Calculated properties

[DFT (r2SCAN)] MgZrN2 (#166): crystal density = 5.20 g/cc, energy relative to the most stable decomposition products = 11 meV/atom, crystal binding energy relative to isolated atoms = 5.84 eV atom⁻¹
[DFT (r2SCAN)] Sr2CuO2F2 (#139): formation energy = -2.9 eV atom⁻¹
[r2SCAN+U+rVV10] Mn5Br12 (P1): formation energy = -1.1 eV atom⁻¹
[DFT-PBE] arsenic trioxide (#14): theoretical direct band gap = 3.85 eV [measured: As2O3 (monoclinic, P21/c): band gap 4.0 eV]
[DFT-PBE] Mg4O(SO4)3 (#215): volume = 24 A^3/atom
[DFT-PBE] Nd3Pt4Al4 (#71): incompressibility = 111 GPa
[DFT (r2SCAN)] RbTlO2 (#166): net magnetic moment μ = 0.0 μ_B/atom
[r2SCAN+rVV10] CaSi5P5F2 (#160): volume = 19 A^3/atom